First-principles data

Within DFT (r2SCAN), B at the Σ19 (116)[1-10] symmetric tilt grain boundary in bcc W (one solute atom per 0.62 nm²) (remark: this method missed its lab check) is found to have a segregation energy from an interstitial site in bulk W (negative if bound) (most stable site) of -4.09 eV. Within DFT (r2SCAN), H at the coincidence interface of W(001) with TiN(001) (one solute atom per 0.80 nm², matched at 8:9 surface cells, rotated by 45°, TiN strained by -0.2% and -0.2%) (remark: not checked against measurements; an idealized interface, with no sites tried inside the TiN) is found to have a segregation energy from an interstitial site in bulk W (negative if bound) (most stable site) of -1.22 eV.